Relaxed structures from a DFT study of the recoil ejection of Cl from the surface of initially bare Mo(100), then modified (added Cl: 10.1 per nm²)

They can include metastable forms, forms that only their symmetry keeps from distorting, and reference structures, such as a clean host or a free molecule. Many lattices were held, and may come from another functional. Learned potentials proposed many of the starting structures, and made any amorphous part.

A slab (8 Cl and 56 Mo atoms), relaxed in r2SCAN with the first 16 atoms held:
64
Lattice="8.8926 0 0 0 8.8926 0 0 0 25.2" pbc="T T F"
Mo 2.223 0 2
Mo 6.67 0 2
Mo 0 2.223 2
Mo 4.446 2.223 2
Mo 2.223 4.446 2
Mo 6.67 4.446 2
Mo 0 6.67 2
Mo 4.446 6.67 2
Mo 0 0 3.572
Mo 4.446 0 3.572
Mo 2.223 2.223 3.572
Mo 6.67 2.223 3.572
Mo 0 4.446 3.572
Mo 4.446 4.446 3.572
Mo 2.223 6.67 3.572
Mo 6.67 6.67 3.572
Mo 2.223 0 5.121
Mo 6.669 0 5.121
Mo 0 2.223 5.121
Mo 4.446 2.223 5.121
Mo 2.223 4.446 5.121
Mo 6.67 4.447 5.121
Mo 0 6.67 5.121
Mo 4.446 6.67 5.121
Mo 0 0 6.714
Mo 4.446 0 6.714
Mo 2.223 2.223 6.714
Mo 6.669 2.223 6.714
Mo 0 4.447 6.714
Mo 4.446 4.447 6.714
Mo 2.223 6.67 6.714
Mo 6.669 6.67 6.714
Mo 2.223 0 8.261
Mo 6.669 0 8.261
Mo 0 2.223 8.261
Mo 4.446 2.223 8.261
Mo 2.223 4.447 8.261
Mo 6.669 4.447 8.261
Mo 0 6.67 8.261
Mo 4.446 6.67 8.261
Mo 0 0 9.833
Mo 4.446 0 9.832
Mo 2.223 2.223 9.833
Mo 6.67 2.223 9.833
Mo 0 4.447 9.833
Mo 4.446 4.447 9.832
Mo 2.223 6.67 9.832
Mo 6.67 6.67 9.833
Mo 2.224 0.001 11.352
Mo 6.67 0.001 11.352
Mo 0.001 2.224 11.352
Mo 4.447 2.224 11.352
Mo 2.224 4.447 11.352
Mo 6.67 4.447 11.352
Mo 0.001 6.67 11.352
Mo 4.447 6.67 11.352
Cl 3.335 1.112 13.214
Cl 7.782 1.112 13.214
Cl 1.112 3.336 13.214
Cl 5.559 3.335 13.214
Cl 3.335 5.559 13.214
Cl 7.782 5.559 13.214
Cl 1.112 7.782 13.214
Cl 5.558 7.782 13.214
